First-principles data

compound	symmetry	case	theory	remark	result
TiTaNb	I4mm, #107	-	r²SCAN	-	density of states within about 0.2 eV of the Fermi energy 1.768 states/eV per atom; Fermi velocity averaged over the Fermi surface 3.248 10⁵ m/s; ħω_p (directional average) 6.197 eV; unscreened plasma energy in the basal plane 6.667 eV; free-carrier plasma energy in the c direction 5.129 eV; ρ0λ averaged over transport directions 5.030 10⁻¹⁶ Ω m²
Ag₂HgPbS₂Se₂	Fmm2, #42	-	TASK	-	density of states within about 0.2 eV of the Fermi energy 0.092 states/eV per atom
ZrPtGa	P6₃/mmc, #194	-	SOGGA	-	density of states within about 0.2 eV of the Fermi energy 0.536 states/eV per atom
Ir₂CoAl₃	P3̄m1, #164	-	r²SCAN	-	density of states within about 0.2 eV of the Fermi energy 0.423 states/eV per atom; ħω_p (directional average) 4.179 eV; unscreened plasma energy in the basal plane 4.196 eV; free-carrier plasma energy in the c direction 4.144 eV; ρ0λ averaged over transport directions 21.07 10⁻¹⁶ Ω m²; bulk resistivity × MFP, basal plane 20.90 10⁻¹⁶ Ω m²
Al₃Ga	Pm3̄m, #221	-	LDA	-	density of states within about 0.2 eV of the Fermi energy 0.386 states/eV per atom; Fermi velocity averaged over the Fermi surface 12.47 10⁵ m/s
CaPd2Al	Pmmn	-	r2SCAN+rVV10	doubtful	density of states within about 0.2 eV of the Fermi energy 0.341 states/eV per atom
hcp Sr	P6₃/mmc, #194	-	vdW-DF-cx	-	density of states within about 0.2 eV of the Fermi energy 1.189 states/eV per atom; Fermi velocity averaged over the Fermi surface 1.858 10⁵ m/s
Lu₂NBi	P4/nmm, #129	in the La₂NBi lattice	GGA-PBEsol	-	density of states within about 0.2 eV of the Fermi energy 0.115 states/eV per atom